Calculated properties

Task: estimate the GGA-PBEsol result for CrTiN [#129].
Answer: elastic constant C33 525.1 GPa, elastic constant C44 135.0 GPa, Poisson's ratio (Hill average) 0.249, longitudinal speed of sound in a polycrystal 8.965 km/s, transverse speed of sound in a polycrystal 5.180 km/s and elastic Debye temperature 791.8 K

Q: What does GGA-PBEsol give for Ni7V [#187]?
A: The elastic constant C33 is 426.0 GPa, the elastic constant C44 is 71.11 GPa, the Poisson's ratio (Hill average) is 0.329, the longitudinal speed of sound in a polycrystal is 6.303 km/s, the transverse speed of sound in a polycrystal is 3.183 km/s and the elastic Debye temperature is 484.4 K.

Task: estimate the HSE result for LiAu7 [#139].
Answer: elastic constant C33 148.5 GPa, elastic constant C44 39.30 GPa, Poisson's ratio (Hill average) 0.398, longitudinal speed of sound in a polycrystal 3.134 km/s, transverse speed of sound in a polycrystal 1.289 km/s and elastic Debye temperature 168.8 K

Q: What does GGA-PBEsol give for BaMgAg2Nb2O8 [P-3] (on the lattice of BaMgAg2As2O8)?
A: The elastic constant C33 is 146.5 GPa, the elastic constant C44 is 30.78 GPa, the Poisson's ratio (Hill average) is 0.388, the longitudinal speed of sound in a polycrystal is 5.075 km/s, the transverse speed of sound in a polycrystal is 2.172 km/s and the elastic Debye temperature is 307.4 K.

Task: estimate the HSE result for La3AgN3 [P4/mmm].
Answer: elastic constant C33 236.6 GPa, elastic constant C44 57.27 GPa, Poisson's ratio (Hill average) 0.265, longitudinal speed of sound in a polycrystal 5.285 km/s, transverse speed of sound in a polycrystal 2.987 km/s and elastic Debye temperature 374.2 K

Task: estimate the r²SCAN result for Fr3HBr2 [#164] (on the lattice of Fr3HCl2).
Answer: elastic constant C33 19.91 GPa, elastic constant C44 13.31 GPa, Poisson's ratio (Hill average) 0.333, longitudinal speed of sound in a polycrystal 2.036 km/s, transverse speed of sound in a polycrystal 1.019 km/s and elastic Debye temperature 97.69 K

Task: estimate the N12 result for Zn4S3Se [P-4m2].
Answer: elastic constant C33 102.4 GPa, elastic constant C44 47.15 GPa, Poisson's ratio (Hill average) 0.301, longitudinal speed of sound in a polycrystal 5.162 km/s, transverse speed of sound in a polycrystal 2.752 km/s and elastic Debye temperature 337.3 K

Task: estimate the r²SCAN result for Hf2ZrN [#129].
Answer: elastic constant C33 197.4 GPa, elastic constant C44 97.76 GPa, Poisson's ratio (Hill average) 0.249, longitudinal speed of sound in a polycrystal 4.877 km/s, transverse speed of sound in a polycrystal 2.818 km/s and elastic Debye temperature 359.3 K

Task: estimate the r²SCAN result for IrW4Ti5 [#123].
Answer: elastic constant C33 280.5 GPa, elastic constant C44 63.92 GPa, Poisson's ratio (Hill average) 0.374, longitudinal speed of sound in a polycrystal 4.814 km/s, transverse speed of sound in a polycrystal 2.161 km/s and elastic Debye temperature 290.4 K

Q: What does HSE give for Lu2SiSe [#166]?
A: The elastic constant C33 is 129.8 GPa, the elastic constant C44 is 60.12 GPa, the Poisson's ratio (Hill average) is 0.214, the longitudinal speed of sound in a polycrystal is 4.092 km/s, the transverse speed of sound in a polycrystal is 2.468 km/s and the elastic Debye temperature is 284.1 K.

Task: estimate the r²SCAN result for ZnLiRbS2 [#119].
Answer: elastic constant C33 53.19 GPa, elastic constant C44 15.79 GPa, Poisson's ratio (Hill average) 0.235, longitudinal speed of sound in a polycrystal 4.289 km/s, transverse speed of sound in a polycrystal 2.525 km/s and elastic Debye temperature 299.2 K

Q: What does r²SCAN give for Ba2CaSe3 [P-3m1] (on the lattice of Ba2CaS3)?
A: The elastic constant C33 is 93.95 GPa, the elastic constant C44 is 50.21 GPa, the Poisson's ratio (Hill average) is 0.301, the longitudinal speed of sound in a polycrystal is 4.538 km/s, the transverse speed of sound in a polycrystal is 2.421 km/s and the elastic Debye temperature is 260.3 K.

Task: estimate the HSE result for AgYSi [#194].
Answer: elastic constant C33 112.8 GPa, elastic constant C44 54.33 GPa, Poisson's ratio (Hill average) 0.253, longitudinal speed of sound in a polycrystal 5.171 km/s, transverse speed of sound in a polycrystal 2.972 km/s and elastic Debye temperature 357.9 K

Task: estimate the GGA-PBEsol result for AlInNa2S4 [#82] (on the lattice of Na2InAlSe4).
Answer: elastic constant C33 19.19 GPa, elastic constant C44 18.89 GPa, Poisson's ratio (Hill average) 0.201, longitudinal speed of sound in a polycrystal 3.842 km/s, transverse speed of sound in a polycrystal 2.350 km/s and elastic Debye temperature 255.1 K

Task: estimate the r²SCAN result for 4H-SiC [P63mc].
Answer: elastic constant C33 578.2 GPa, elastic constant C44 173.0 GPa, Poisson's ratio (Hill average) 0.155, Vickers hardness (empirical estimate) 30.76 GPa, longitudinal speed of sound in a polycrystal 12.44 km/s and transverse speed of sound in a polycrystal 7.947 km/s
In the lab, it shows a C33 of 553 GPa (4H, 300 K), a C44 of 163 GPa (4H, 300 K), a Poisson's ratio of 0.14 (4H), a Knoop hardness of 24.26 GPa (4-layer polytype, ceramic, 300 g load, mixed 4H/6H, powder with 0.6 wt% O) and a longitudinal speed of sound of 13.5 km/s (4H). In the lab, SiC (phase not stated) shows a transverse speed of sound of 7640 m/s (ceramic, density 3.1 g/cm3, acoustic microscopy pulse echo).

Q: What does r²SCAN give for In2Cu2PtCoZr2 [#115] (on the lattice of Zr2CoPtCu2Al2)?
A: The elastic constant C33 is 265.3 GPa, the elastic constant C44 is 97.56 GPa, the Poisson's ratio (Hill average) is 0.369, the longitudinal speed of sound in a polycrystal is 5.289 km/s, the transverse speed of sound in a polycrystal is 2.413 km/s and the elastic Debye temperature is 327.6 K.

Task: estimate the r²SCAN result for La2Mg2Sb2As [#139].
Answer: elastic constant C33 109.0 GPa, elastic constant C44 23.31 GPa, Poisson's ratio (Hill average) 0.241, longitudinal speed of sound in a polycrystal 4.317 km/s, transverse speed of sound in a polycrystal 2.522 km/s and elastic Debye temperature 271.1 K

Task: estimate the rev-vdW-DF2 result for TiHf2S6 [#162].
Answer: elastic constant C33 42.59 GPa, elastic constant C44 12.49 GPa and Poisson's ratio (Hill average) 0.213

Q: What does GGA-PBEsol give for AuMgBaSi2 [#119]?
A: The elastic constant C33 is 131.0 GPa, the elastic constant C44 is 62.02 GPa, the Poisson's ratio (Hill average) is 0.222, the longitudinal speed of sound in a polycrystal is 4.605 km/s, the transverse speed of sound in a polycrystal is 2.753 km/s and the elastic Debye temperature is 326.5 K.

Q: What does r²SCAN give for Mg2NaAlSe4 [I-42m]?
A: The elastic constant C33 is 41.16 GPa, the elastic constant C44 is 24.27 GPa, the Poisson's ratio (Hill average) is 0.353, the longitudinal speed of sound in a polycrystal is 4.346 km/s, the transverse speed of sound in a polycrystal is 2.073 km/s and the elastic Debye temperature is 233.2 K.

Q: What does r²SCAN give for Ru8Co [#139]?
A: The elastic constant C33 is 505.6 GPa, the elastic constant C44 is 251.6 GPa, the Poisson's ratio (Hill average) is 0.250, the longitudinal speed of sound in a polycrystal is 6.955 km/s, the transverse speed of sound in a polycrystal is 4.016 km/s and the elastic Debye temperature is 561.7 K.

Q: What does GGA-PBEsol give for PbIn4 [#164]?
A: The elastic constant C33 is 51.77 GPa, the elastic constant C44 is 8.16 GPa, the Poisson's ratio (Hill average) is 0.456, the longitudinal speed of sound in a polycrystal is 2.436 km/s, the transverse speed of sound in a polycrystal is 0.690 km/s and the elastic Debye temperature is 78.44 K.

Q: What does HSE give for Al2Ba2O5 [#123]?
A: The elastic constant C33 is 262.1 GPa, the elastic constant C44 is 85.67 GPa and the Poisson's ratio (Hill average) is 0.269.

Q: What does r²SCAN give for Al3CoSc3Ge2 [#189]?
A: The elastic constant C33 is 211.1 GPa, the elastic constant C44 is 107.6 GPa, the Poisson's ratio (Hill average) is 0.186, the longitudinal speed of sound in a polycrystal is 6.995 km/s, the transverse speed of sound in a polycrystal is 4.346 km/s and the elastic Debye temperature is 557.1 K.